Simulation summary

MoSnS3Se (P3m1) (on the lattice of VSnS3Se) was studied in LDA (remark: doubtful), where its N(E) within ~0.2 eV of EF equals 0.192 states/eV per atom.
Cd1 Na1 (#59) was studied in MS2, where its N(E) within ~0.2 eV of EF equals 0.380 states/eV per atom.
cubic CaCoO3 was studied in r2SCAN, where its N(E) within ~0.2 eV of EF equals 0.598 states/eV per atom, its spin polarisation near the Fermi level equals -74.64 % and its largest local magnetic moment (spin contribution) equals 2.011 μ_B.
Within vdW-DF-cx, Hf1 Pd2 Se2 Te4 (#156) (+1.6% biaxial strain in the (0001) plane, other dimensions held) is found to have a N(E) within ~0.2 eV of EF of 0.493 states/eV per atom.
Within PBE, Ti3 Zn1 (#25) (+1.5% biaxial strain in the (001) plane, other dimensions held) is found to have a N(E) within ~0.2 eV of EF of 1.129 states/eV per atom, a ⟨vF⟩ of 1.377 10⁵ m/s, an elastic strain energy of 4.392 meV per atom and a mean in-plane normal stress in the tension-positive convention of 3.498 GPa.
Au2 Ti1 (#139) was studied in PBEsol, where its N(E) within ~0.2 eV of EF equals 0.601 states/eV per atom, its ⟨vF⟩ equals 2.082 10⁵ m/s, its spin polarisation near the Fermi level equals 33.47 % and its largest local magnetic moment (spin contribution) equals 0.239 μ_B.
SnSi3C2Ge2 (Cm) (+2% uniaxial strain along [001]) was studied in PBE, where its N(E) within ~0.2 eV of EF equals 0.116 states/eV per atom.
B2 NiAl (-1% uniaxial strain along [110]) was studied in WC, where its N(E) within ~0.2 eV of EF equals 0.421 states/eV per atom and its ⟨vF⟩ equals 6.953 10⁵ m/s.
Within RPBE, Al2 Co1 Rh1 (#123) (-1.5% uniaxial strain along [100]) is found to have a N(E) within ~0.2 eV of EF of 0.392 states/eV per atom, a ⟨vF⟩ of 3.587 10⁵ m/s, an elastic strain energy of 2.608 meV per atom and a uniaxial stress (tension positive) of -4.078 GPa.
Al3 Cu2 Ir1 (#42) (at 6 GPa) was studied in r2SCAN, where its N(E) within ~0.2 eV of EF equals 0.291 states/eV per atom.
Co3 Ge1 Pt1 Si3 (#146) (at 7.5 GPa) was studied in PBE, where its N(E) within ~0.2 eV of EF equals 0.435 states/eV per atom.
Mo1 O5 W1 (#38) (+2.4% biaxial strain in the (001) plane) was studied in LDA, where its N(E) within ~0.2 eV of EF equals 0.374 states/eV per atom, its elastic strain energy equals 26.05 meV per atom and its mean in-plane normal stress in the tension-positive convention equals 12.63 GPa.
Within r2SCAN, Cd (R-3m) is found to have a N(E) within ~0.2 eV of EF of 0.330 states/eV per atom and an energy relative to hcp of 24.19 meV per atom.
Within r2SCAN, C5 Ta1 W4 (#187) is found to have a N(E) within ~0.2 eV of EF of 0.246 states/eV per atom.
Within r2SCAN, Si2 W1 Zr1 (#26) is found to have a N(E) within ~0.2 eV of EF of 0.536 states/eV per atom.
S2 Ti1 (#164) (+2.25% uniaxial strain along [11-20]) was studied in WC (remark: doubtful), where its N(E) within ~0.2 eV of EF equals 0.180 states/eV per atom.